RaAg (P63/mmc) was studied in r²SCAN+rVV10, where its V/N equals 43.3 Å^3/atom.
orthorhombic Co2Zr3Ge3 (Cmcm, #63) was studied in r2SCAN meta-GGA, where its density equals 7.71 g cm⁻³, its E_hull (compound itself excluded from the hull) equals 26 meV/atom, its E_coh equals 5.47 eV per atom and its electronic density of states at the Fermi level N(E_F) equals 0.58 per eV per atom.
Ruddlesden-Popper Ti2Eu3O7 was studied in r2SCAN meta-GGA, where its shear modulus μ equals 90 GPa and its Young modulus equals 228 GPa.
Within r2SCAN meta-GGA, orthorhombic Nb3AgO8 (Ibam, #72) is found to have a clamped-ion permittivity ε_∞ computed with the r2SCAN functional of 6.49.